YSc2S3 (P-3m1), -1% uniaxial strain along [11-20] by DFT (PBEsol) => density of states within about 0.2 eV of the Fermi energy 0.470 states/eV per atom, strain energy 0.615 meV atom⁻¹, σ (uniaxial, tension positive) -1.027 GPa
HfTaF6 (Fm-3m) by WC (remark: doubtful: a missing or small moment may come from starting with too little spin, or none; without LO-TO splitting) => highest Γ-point phonon frequency 570 1/cm